Simulation summary

| Compound | Space group | Case | Functional | Remark | Result |
|---|---|---|---|---|---|
| Cu1 Mo1 Pt1 | P-6m2 | - | PET-OMAD-S (machine-learned potential) | - | bulk modulus K 246 GPa |
| Be2Si2Bi3Sb | C2 | - | SevenNet-l3i5 (machine-learned potential) | without LO-TO splitting | highest optical phonon frequency at Γ 414 cm-1 |
| Ni3 Ti5 | P4/mmm | - | r2SCAN | - | bulk modulus K 152 GPa |
| Ta2V3Nb | R-3m | - | PBEsol | - | ΔEf -0.03 eV atom⁻¹ |
| Ca4 In1 | I4/m | - | LDA | - | ΔEf -0.24 eV atom⁻¹ |
| LuMo5 | P4/mmm | - | PBEsol+SOC | - | electronic DOS in a window of about ±0.2 eV centered on the Fermi energy 0.770 states/eV per atom |
| dilithium oxide (Li2O) | Pnma | under uniaxial strain of +1.6% in the [100] direction, other dimensions fixed | HSE06 | - | calculated minimum direct band gap 7.439 eV; E_strain 0.928 meV per atom; longitudinal stress in uniaxial tension (+) or compression (−) 3.217 GPa |
| Fe1 Mn2 Ni1 | Pmm2 | at 6 GPa | r2SCAN | - | cell volume per atom 10.0 Å³ per atom |